Calculated properties

Q: What does PET-MAD-S 1.6+D3(BJ) (machine-learned potential) give for Se replacing Cl in B1 AgCl (1 of 16 replaced) (remark: doubtful)?
A: The substitution energy E_sub is 1.06 eV.

Q: What does r2SCAN meta-GGA give for W replacing Zr in hexagonal AlZr (space group P-6m2) (1 of 18 replaced)?
A: The substitution energy E_sub is 0.60 eV.

Q: What does DFT (PBEsol) give for Mn replacing Ti in tetragonal TiTaC2 (space group P4/mmm) (1 of 8 replaced)?
A: The substitution energy E_sub is 3.20 eV.

Q: What does r2SCAN meta-GGA give for O replacing N (site 4 of 4) in trigonal Sn3N4 (space group P31c) (1 of 16 replaced)?
A: The substitution energy E_sub is -2.31 eV.

Q: What does DFT-LDA give for In replacing Si (next to 2 Mo, 6 Si and 4 Ti) in orthorhombic TiMoSi2 (space group Pmm2) (1 of 16 replaced)?
A: The substitution energy E_sub is 1.59 eV.

Q: What does SevenNet-0+D3(BJ) (machine-learned potential) give for P replacing Se in orthorhombic ordered SnS1.5Se0.5 (space group Pmc21) (1 of 4 replaced)?
A: The substitution energy E_sub is 1.06 eV.

Q: What does DFT (PBE) give for Te replacing Sb in tetragonal GaSb (space group I-4m2) (1-in-16 doping, with +3% equibiaxial strain parallel to (001)) (remark: doubtful: it includes the strain energy of another functional's geometry)?
A: The substitution energy E_sub is 0.02 eV.

Q: What does PET-OMAD-S (machine-learned potential) give for Sc replacing Mo in hexagonal TiMoSe4 (space group P-6m2) (1 of 4 replaced) (remark: doubtful: it includes the strain energy of another functional's geometry)?
A: The substitution energy E_sub is -0.56 eV.

Task: estimate the r2SCAN meta-GGA result for Mg replacing Ag in cubic CsKAgScCl6 (space group F-43m) (1 of 4 replaced).
Answer: substitution energy E_sub -1.27 eV

Q: What does DFT (PBE) give for P replacing N (next to 5 Ti and 1 Zr) in orthorhombic ordered Zr0.25Ti0.75N (space group Cmmm) (1 of 16 replaced)?
A: The substitution energy E_sub is 3.12 eV.

Q: What does DFT-LDA give for In replacing Mo (site 1 of 4) in trigonal MoSSe (space group P3m1) (1 of 12 replaced) (remark: doubtful: it includes the strain energy of another functional's geometry)?
A: The substitution energy E_sub is 4.59 eV.

Q: What does DFT (PBEsol) give for In substituting for Cd in Cd2HgF6 (space group P-3m1) (1 in 8)?
A: The substitution energy E_sub is -1.00 eV.